Calculated properties

formula; symmetry; system; theory; defect's donor level, below the conduction-band bottom [eV]; defect's acceptor level, above the valence-band top [eV]; defect's deepest level, from the nearer band edge [eV]
orthorhombic CaTiO3; Pnma; Ga on Ti's site; r²SCAN, against HSE06's band edges; 3.26; 0.67; 0.67